| crystal | space group | case | method | remark | result |
|---|---|---|---|---|---|
| interstitial Ta in organosilicate glass (SiCOH) with CH<sub>2</sub> making up a quarter of the inter-silicon bridges | - | defect charge 0, energetically preferred site of each cell, arithmetic mean over cells | r²SCAN | not checked against measurements; the glass is a bond-switching model | solution energy (against bulk Ta) 3.76 eV; solution energy (against a free Ta atom) -4.16 eV |
| single Ge impurity atom in glassy SiOₓ with x = 1.5 | - | q = +2, midgap Fermi level, mean over the most stable site in each supercell | HSE06 on r2SCAN geometries | not checked against measurements; the glass is a bond-switching model | solution energy (against a free Ge atom) 1.53 eV |
| HfB<sub>2</sub> (hafnium boride) | P6/mmm | substitutional Sn on the Hf site, Δμ<sub>i</sub> ≤ 0 and vacancy E<sub>f</sub> ≥ 0 as the only bounds on the rich limits, no limits from other compounds | r²SCAN | not checked against measurements; may not be converged with the cell's size | solution energy (Hf-rich, Sn from bulk Sn) 7.28 eV; solution energy (B-rich, Sn from bulk Sn) 4.07 eV |
| Mo<sub>3</sub>Si (molybdenum silicide) | Pm-3n | substitutional Fe on the Mo site | optB86b-vdW on r2SCAN geometries | not checked against measurements | solution energy (against bulk Fe and bulk Mo) 0.86 eV |
| Ta2C | P-3m1 | interstitial F, most stable site, F next to 4 Ta, F taken from F2 gas | RPBE on rescaled r2SCAN geometries | not checked against measurements | solution energy (without zero-point energy) -0.30 eV; solution energy (with zero-point energy from r2SCAN) -0.23 eV |
| PtAl2 | Fm-3m | B trapped at a vacancy of Pt, B next to 8 Al, including the vacancy's formation, B taken from B2H6 with release of H2, removed Pt referred to the pure element | r²SCAN | not checked against measurements | solution energy (without zero-point energy) 2.86 eV; solution energy (with zero-point energy) 2.49 eV |
| Ta5N6 | P63/mcm | Os on N's site | optB86b-vdW on r2SCAN geometries | not checked against measurements | solution energy (against bulk Os and N2) 5.54 eV |
| Ti<sub>2</sub>AlN (titanium aluminum nitride) | P6<sub>3</sub>/mmc | substitutional Au on the N site | RPBE on r2SCAN geometries | not checked against measurements | solution energy (against bulk Au and N2) 8.20 eV |
| Pd<sub>2</sub>Si (palladium silicide) | P-62m | substitutional Li on the Si site, lowest-energy inequivalent site | RPBE on r2SCAN geometries | not checked against measurements | solution energy (against bulk Li and bulk Si) 0.52 eV |
| an extra Ag atom in hydrogenated amorphous silicon carbide (SiC:H) with 42% H | - | charge 0, mean over cells' lowest sites | DD-PBE0 on r2SCAN geometries | not checked against measurements; the glass is a bond-switching model | solution energy (against a free Ag atom) -0.18 eV |
| MoP | P-6m2 | interstitial Sn | optB86b-vdW on r2SCAN geometries | not checked against measurements; it pushes an atom of P off its site | solution energy (against bulk Sn) 7.42 eV |
| an extra Sb atom in amorphous W36Si14N50 | - | relaxed from the largest voids, mean over sites | r²SCAN | not checked against measurements; a learned potential made the glass; the glass settled further at some sites | solution energy (against bulk Sb) 1.35 eV |
| WSi2 | I4/mmm | Cd on Si's site | r²SCAN | not checked against measurements; may not be converged with the cell's size | solution energy (against bulk Cd and bulk Si) 2.71 eV |
| WC (tungsten carbide) | P-6m2 | P bound to the C vacancy, P coordinated by 6 W and 8 C, vacancy formation energy included, P from PH<sub>3</sub> releasing H<sub>2</sub>, removed C referenced to elemental C | RPBE on rescaled r2SCAN geometries | not checked against measurements | solution energy (without zero-point energy) 1.29 eV; solution energy (with zero-point energy from r2SCAN) 1.16 eV |
| Ta4N3 | I4/mmm | interstitial Sb, vacancy-ordered rock-salt structure | RPBE on r2SCAN geometries | not checked against measurements | solution energy (against bulk Sb) 7.75 eV |
| TaN (tantalum nitride) | P-62m | substitutional Cu on the N site | r²SCAN | not checked against measurements; may not be converged with the cell's size | solution energy (against bulk Cu and N2) 7.47 eV |